First-principles data

crystal & space group & case & functional & remark & calculated VBM–CBM gap [eV] \\
\hline
Ba5As2 & C2/c & - & HSE & - & 0.00 \\
PdNi₄ & - & slab cut parallel to the (110) plane, ~9 Å thick ({100} of the parent cubic lattice), outermost Pd replaced by Pt & HSE & - & 0.00 \\
VMo2B2 & P4/mbm & (101) surface, 5.5 Å film & HSE & - & 0.00 \\
Cs2InCrI6 & Fm-3m & (110) surface, 8.3 Å film & HISS & not the ground state; doubtful: the k-mesh, or the interpolation on it, may be too coarse & 1.88 \\